DFT results

r2SCAN+SOC run on Tl2Ga2AlAs5 (space group R3m), on the lattice of Tl2Ga2AlSb5 finished: density of states within about 0.2 eV of the Fermi level = 0.048 states/eV per atom
LDA run on In3BP3As (space group #160) finished: density of states within about 0.2 eV of the Fermi level = 0.054 states/eV per atom
GGA-PBEsol run on ZrTiNbN3 (space group P312) finished: density of states within about 0.4 eV of the Fermi level = 0.518 states/eV per atom, shear modulus (Hill average) = 168.5 GPa, Young's modulus (Hill average) = 420.8 GPa, elastic constant C11 = 475.7 GPa, elastic constant C12 = 131.5 GPa, elastic constant C13 = 179.1 GPa
SCAN run on CsNaTa2O6 (space group #225) finished: theoretical smallest direct gap = 2.505 eV
optB88-vdW run on LaLuV2O8 (space group #119) (remark: doubtful: it includes the strain energy of another functional's geometry) finished: energy of mixing from LaVO4 and LuVO4 in the I41/amd structure = 28.48 meV/atom
LDA run on Y3Pt2Zn (space group #123) finished: volume = 20.3 Å³ per atom
HSE run on Si4Ge3Sn (space group #8), -1% (001) biaxial strain (remark: doubtful) finished: theoretical band gap = 0.32 eV
PET-OMat-S (machine-learned potential) run on CsNaCdS2 (space group I-4m2) finished: shear modulus (Hill average) = 9.65 GPa, Young's modulus (Hill average) = 24.89 GPa, elastic constant C11 = 49.81 GPa, elastic constant C12 = 9.10 GPa, elastic constant C13 = 8.30 GPa, elastic constant C33 = 30.89 GPa